Br6CaNaU in P-31c, No. 163 by r²SCAN+U → VBM offset between the two spin channels 2.27 eV, CBM offset between the two spin channels 0.43 eV
EuNa2O12P4 in P4/nbm, No. 125 by r2SCAN → VBM offset between the two spin channels 5.64 eV, CBM offset between the two spin channels 0.07 eV
InV3O8 in P1 by r²SCAN+U → VBM offset between the two spin channels 1.59 eV, CBM offset between the two spin channels 0.21 eV
Tl3CrBr6 in P21/c by r²SCAN+U+rVV10 → VBM offset between the two spin channels 0.02 eV, CBM offset between the two spin channels 1.33 eV